DFT results

Compound; Space group; Theory; Result
MgF2·2H2O; C2/m, monoclinic; r²SCAN+rVV10; V/N 8.0 Å³ per atom
CdAl2Te3Se; P1; r²SCAN+rVV10; "average Bader charge of Cd 0.65 e; average Bader charge of Al 2.05 e; average Bader charge of Te -1.14 e; average Bader charge of Se -1.33 e"
Bi2Cs3LaSe6; C2/m, monoclinic; r²SCAN+rVV10; "normalized first moment of the occupied Bi 6s projected density of states about the VBM -9.67 eV; occupation n_6p per Bi atom 2.2; occupation n_4p per Se atom 4.9; normalized first moment of the occupied Se 4p projected density of states about the VBM -1.29 eV"
Be2O15Rb2Si6; Cmc2_1, orthorhombic; r2SCAN meta-GGA; V/N 13.5 Å³ per atom
Bi4MgS7; Cm, monoclinic; r²SCAN+rVV10 shifted to the HSE06 gap; "computed blueshift of the absorption onset from the bandgap 0.08 eV; energy at which direct absorption first reaches 10 per micrometre 2.37 eV; direct absorption coefficient at 589 nm 1.8 per μm; limiting efficiency of a 0.5-micrometre-thick solar cell based on the direct absorption spectrum 23.3 %"
Mn3Ni12Ta; P4/mmm, tetragonal; r2SCAN meta-GGA; on-site magnetic moment m_Ta -0.06 μ_B
Ga2HfNi4Zr; P-6m2, hexagonal; r2SCAN meta-GGA; "Re(ε) at 633 nm 4.7; imaginary part of the dielectric constant at a wavelength of 633 nm 12"
CrO24P6W3; P1, triclinic; r²SCAN+U; "electron effective mass me* at 17° to [10−1] 2.4 m_e; electron effective mass me* at 19° to [101] 5.2 m_e; electron effective mass m* along a direction tilted 4° from the reciprocal axis b* 18 m_e"
sodium tetrahydroxyborate (NaB(OH)4); P2_1/c, monoclinic; r²SCAN+rVV10; "occupation n_1s per H atom 0.4; normalized first moment of the occupied H 1s projected density of states about the VBM -5.78 eV; occupation n_2p per B atom 1.1; normalized first moment of the occupied B 2p projected density of states about the VBM -5.08 eV; occupation n_2p per O atom 5.0; normalized first moment of the occupied O 2p projected density of states about the VBM -2.70 eV"
La2Ti2O7; C2/m; r2SCAN meta-GGA; "average Bader charge of La 2.22 e; average Bader charge of Ti 2.25 e; average Bader charge of O -1.28 e"
Cu3K2P2Rb; R-3m, rhombohedral; r2SCAN meta-GGA; electron effective mass m* 0.44 m_e
CsCu2RbSe2; P2_1/m, monoclinic; r²SCAN+rVV10; electron effective mass m* 0.37 m_e